Simulation summary

formula & system & functional & remark & result \\
\hline
antiparallel bilayer of CdI2-type ZnCl2 on GaS in AbbA CbA stacking & site order bottom to top, uppercase = anion, coherently strained layers & rev-vdW-DF2 & not checked against measurements & total energy minus that of the AbbA BaC structure -0.67 meV per unit cell; interlayer distance between facing atomic planes 3.109 Å; ΔV (top vacuum − bottom vacuum) 83.1 mV; interlayer shear mode frequency in the rigid-layer approximation 16.6 cm⁻¹; rigid-layer breathing mode frequency 32.4 cm⁻¹ \\
single-layer GaS covered by an antiparallel MgCl₂ monolayer in the AbbA AcB arrangement & site order bottom to top, uppercase = anion, coherently strained layers & rev-vdW-DF2 & not checked against measurements & total energy minus that of the AbbA BaC structure 49.63 meV per unit cell; interlayer distance between facing atomic planes 3.678 Å; ΔV (top vacuum − bottom vacuum) 47.6 mV \\